First-principles data

Formula & Space group & Method & Result \\
\hline
trigonal potassium magnesium rhodium chloride KMgRhCl$_6$ & P312, #149 & r2SCAN+rVV10 & NN Rh–Cl separation 2.35 angstrom; NN Mg–Cl separation 2.49 angstrom; NN K–Cl separation 3.07 angstrom \\
triclinic C$_{23}$H$_{28}$NO$_3$P & P1, #1 & r2SCAN+rVV10 & electron DOS mass m$_{de}$ 7.4 m₀; effective density of states in the conduction band at 300 K 5.1e+20 per cm³; energy of the next conduction band above the lowest one 0.35 eV; effective hole mass 13 m₀; valence band DOS mass 9.7 m₀; N$_v$ at 300 K 7.6e+20 per cm³ \\
NaTa3O8 & Ibam & r2SCAN meta-GGA & electron DOS mass m$_{de}$ 1.4 m₀; effective density of states in the conduction band at 300 K 4.2e+19 per cm³; energy of the next conduction band above the lowest one 0.85 eV; effective hole mass 1.4 m₀; valence band DOS mass 2.5 m₀; N$_v$ at 300 K 1e+20 per cm³ \\
SrNi2Sn & R-3m & r2SCAN meta-GGA & ρλ along the worst axis 53.3 ×10⁻¹⁶ Ω m² \\
hexagonal silver niobium selenide AgNb$_3$Se$_6$ & P6$_3$/mcm, #193 & r2SCAN meta-GGA & NN Nb–Se separation 2.60 angstrom; NN Ag–Se separation 2.79 angstrom \\
orthorhombic lanthanum rhodium platinum silicide La$_2$RhPtSi$_4$ & Amm2, #38 & r2SCAN meta-GGA & g(E$_F$) 0.46 per eV per atom \\
Na4CuPoO6 & C2/c & r2SCAN meta-GGA & formation enthalpy -1.39 eV/atom \\
hexagonal intermetallic CaY$_5$Al$_3$ & P6$_3$/mcm, #193 & r2SCAN meta-GGA & mean Bader charge on calcium atoms 1.15 e; mean Bader charge on yttrium atoms 1.20 e; mean Bader charge on aluminum atoms -2.39 e \\
monoclinic Tl$_3$MnSb$_2$Se$_6$ & C2/m, #12 & r2SCAN+rVV10 & NN Mn–Se separation 2.69 angstrom; NN Sb–Se separation 2.86 angstrom; NN Tl–Se separation 3.15 angstrom \\
triclinic C$_{15}$H$_{14}$BrMnN$_2$O$_3$S & P$\bar{1}$, #2 & r2SCAN + spin-orbit coupling & VB spin splitting 0.00 meV; coefficient α of the SOC-induced valence-band spin splitting 0.00 eV Å; SOC-induced conduction-band spin splitting 0.00 meV; CB spin-splitting coefficient α 0.00 eV Å \\
tetragonal double perovskite strontium zinc tungstate & - & r2SCAN meta-GGA & electric field gradient V$_{zz}$ at Sr -4.55 ×10²¹ V/m²; Sr quadrupolar asymmetry parameter η$_Q$ 0.00; magnitude of the Sr quadrupole coupling constant 33.5 MHz; highest Sr NQR frequency 5.59 MHz; electric field gradient V$_{zz}$ at Zn 0.64 ×10²¹ V/m²; Zn quadrupolar asymmetry parameter η$_Q$ 0.00 \\
tetragonal lithium iridium germanide LiIrGe & P4/nmm, #129 & r2SCAN meta-GGA & Fermi-level DOS projected onto Ir 5d orbitals (per eV per Ir atom) 0.31; Fermi-level DOS projected onto Ge 4s orbitals (per eV per Ge atom) 0.028; Fermi-level DOS projected onto Ge 4p orbitals (per eV per Ge atom) 0.25 \\